1. ZrAsTe [Immm]: Boltzmann equation in r2SCAN (remark: without scattering by electrons; metallic, and in good metals electrons carry most of the heat; the lattice part leaves out scattering by electrons, so may be too high) ratio of the best direction's lattice thermal conductivity to the worst's at 300 K by the Boltzmann equation in r2SCAN 2.37, lattice thermal conductivity in its worst direction at 300 K by the Boltzmann equation in r2SCAN 6.41 W/(m K), mean lattice thermal conductivity in r2SCAN at 300 K 10.04 W/(m K)
2. LiAl(CN2)2 [Pbcn]: r2SCAN density 2.39 g/cm³, energy above competing phases -3 meV/atom, cohesive energy 5.60 eV/atom